Computed values

Compound & Symmetry & Case & Theory & Remark & Result \\
\hline
Mg3Pd4Cd2 & P-3m1 & constrained to the Mg3Pd4In2 lattice & HSEsol & - & N(E) within ~0.2 eV of EF 0.286 states/eV per atom \\
Sc4Ag2ZnAl & R-3m & - & HSE03 & - & N(E) within ~0.2 eV of EF 0.582 states/eV per atom; Poisson's ratio νH in the Hill approximation 0.309; speed of sound (longitudinal, polycrystalline) 5.019 km/s; vt (polycrystal) 2.637 km/s; elastic-constant Debye temperature TD 323.9 K \\
Ti5Ir4Al & P4/mmm & - & r2SCAN-L & - & N(E) within ~0.2 eV of EF 1.103 states/eV per atom \\
Pt & Fm-3m & -2.4% uniaxial strain along [001] & HSE06 & doubtful: the run may have ended in a false, metastable or unconverged electronic or spin state & N(E) within ~0.2 eV of EF 1.331 states/eV per atom; mean carrier speed at the Fermi energy 5.612 10⁵ m/s \\
Hf2FeIr3 & Cmmm & +1.5% [001] uniaxial strain, lateral dimensions fixed & LDA & - & N(E) within ~0.2 eV of EF 0.845 states/eV per atom; spin polarisation near the Fermi level -35.06 %; maximum site-projected spin moment 1.723 Bohr magnetons \\
BaSrMgGa2Sb4 & Cm & - & PBEsol & doubtful & N(E) within ~0.2 eV of EF 0.197 states/eV per atom \\
BaSrNi2Zn2Ge4 & C222 & pressure: 4 GPa & PBEsol & - & N(E) within ~0.2 eV of EF 0.477 states/eV per atom \\
MoP2 & Cmc21 & - & HISS & - & N(E) within ~0.2 eV of EF 0.108 states/eV per atom \\
WSnS2Se2 & R3m & pressure: 3 GPa & r2SCAN+D3(BJ) & - & N(E) within ~0.2 eV of EF 0.129 states/eV per atom \\
Ba2Pd6GaAs & R-3m & -1.5% uniaxial strain along [0001] & AM05 & doubtful: the average over energy may be far from the value at the Fermi level itself, and can even change the other way & N(E) within ~0.2 eV of EF 0.298 states/eV per atom \\
AlFeO3 & R-3c & - & PBEsol & - & N(E) within ~0.2 eV of EF 0.414 states/eV per atom; spin polarisation near the Fermi level -99.44 %; maximum site-projected spin moment 0.864 Bohr magnetons \\
V3CuN & Pm-3m & on the lattice of Co3CuN & rSCAN & - & N(E) within ~0.2 eV of EF 0.811 states/eV per atom \\